- Sb2Ge3O9, freestanding sheet, uniaxial strain ε_yy = +1%, y in-plane and ⊥ shortest lattice vector: LDA average electron effective mass 5.48 m0
- rhombohedral ZnGeN2 [R-3m]: PBEsol average electron effective mass 0.43 m0